DFT results

According to DD-RSH-CAM, Ba2SrCl6 in P-62m, No. 189 has a computed maximum bandgap in the neighbourhood of the Fermi energy of 7.385 eV and a computed energy separation between the highest filled and lowest empty states of 7.385 eV.
According to mBEEF, BaWN3(001) surface in C2/m, No. 12 (12.4 Å film) has a computed minimum direct band gap of 1.545 eV.
According to SCAN+rVV10, Cd-site Ga (Ga(Cd)) (next to 1 S and 3 Te) in Cd3S2Te in P63mc, No. 186 (1 in 18) (remark: doubtful: the cell isn't fully relaxed) has a computed energy separation between the highest filled and lowest empty states of 0.000 eV.
At the PBEsol level, ZrNbFe3Co in R3m, No. 160 (remark: not the ground state) shows a volume per atom of 12.9 Å³ per atom.
At the EAM (force field) level, CoAu5 in P4/mmm shows a volume per atom of 16.0 Å³ per atom.
At the PBEsol level, Ba-site Cs (Cs(Ba)) in Ba2IrO4 in I4/mmm, No. 139 (25% Cs) shows a N(E) within ~0.4 eV of EF of 0.567 states/eV per atom.
At the PBEsol level, a neutral Cu-on-Y antisite in YPt2Cu in P4/mmm (32-atom cell, from the pure elements) (remark: doubtful) shows a defect formation enthalpy ΔHf of 2.85 eV.
According to r²SCAN, Co-site Ni (Ni(Co)) in TaRhCo4 in F-43m, No. 216 (1 in 16) has a lattice constant a of 6.654 Å, a ⟨dNN⟩ (dopant site, 6-fold coordination) of 2.372 Å and a ΔV/V (per-atom volumes) of -0.204 %.
At the HISS level, Zr4CuC2N(11-20) surface in R-3m, No. 166 (8.2 Å film) shows a N(E) within ~0.2 eV of EF of 0.293 states/eV per atom.
At the MACE-MPA-0 (machine-learned potential) level, Ru-site Cr (Cr(Ru)) in RuAl6 in Cmcm, No. 63 (1 in 4) shows an energy of substitution of 1.72 eV.
According to r²SCAN, a sheet of CoTeBr in C2/m (3 layers) has an E_vac − E_VBM of 5.36 eV.
At the optB88-vdW level, LaRhIn2 in Cmcm, No. 63 shows a N(E) within ~0.2 eV of EF of 0.459 states/eV per atom.
At the r²SCAN level, Sc3Cu3SiGe2 in P31m, No. 157 shows a lattice constant a of 6.473 Å and a lattice constant c of 3.929 Å.
According to HSE06, UCuPO in P4/nmm, No. 129 has a net magnetic moment μ of 0.50 μ_B/atom.
According to PBEsol, In-site Mn (Mn(In)) in Ni3In in Pm-3m, No. 221 (1 in 8) has a N(E) within ~0.4 eV of EF of 1.145 states/eV per atom, a M_tot per cell of 8.124 μB and a largest local magnetic moment (spin contribution) of 2.838 μB.
At the HSE06 level, N-site B (B(N)) (site 2 of 3) in Ti2W3N5 in P-6m2, No. 187 (1 in 20) shows a N(E) within ~0.4 eV of EF of 0.148 states/eV per atom.
At the BLYP level, Cu-site Au (Au(Cu)) in Ir7Cu in Fm-3m, No. 225 (1 in 4) (remark: doubtful: it includes the strain energy of another functional's geometry) shows an energy of substitution of 1.29 eV.
At the MS1 level, a neutral Se monovacancy (V(Se)) (site 1 of 2) in TiSn3S4Se4 in C2, No. 5 (24-atom cell, from the pure elements) (remark: doubtful: it includes the strain energy of another functional's geometry) shows a defect formation enthalpy ΔHf of 1.03 eV.
According to r²SCAN, Ta-site Nb (Nb(Ta)) in Ba2LaTaO6 in R-3, No. 148 (14.3% Nb) has a computed maximum bandgap in the neighbourhood of the Fermi energy of 4.053 eV and a computed energy separation between the highest filled and lowest empty states of 4.053 eV.
At the r²SCAN level, MgGaAs in C2, No. 5 shows a ΔEf of -0.43 eV per atom.
According to PBEsol, a neutral As monovacancy (V(As)) (next to 2 Hf, 3 La and 1 Zn) in LaZnHfAs3 in P21/m, No. 11 (24-atom cell) has a N(E) within ~0.4 eV of EF of 0.216 states/eV per atom.
At the LDA level, Pb3SeTe2(010) surface in Pmmn, No. 59 (6.4 Å film) shows a computed energy gap of 1.09 eV.
According to r²SCAN, Pt3Ni2Au(110) surface in P4/mmm, No. 123 (3.9 Å film) has a N(E) within ~0.2 eV of EF of 0.874 states/eV per atom, a spin polarization around the Fermi energy of -55.23 % and a largest local magnetic moment (spin contribution) of 1.076 μB.
At the HISS level, karrooite (MgTi2O5) in Cmcm, No. 63 shows a computed maximum bandgap in the neighbourhood of the Fermi energy of 5.285 eV and a computed energy separation between the highest filled and lowest empty states of 5.285 eV. In the lab, MgTi2O5 (Cmcm) shows a band gap of 3.6 eV (298 K).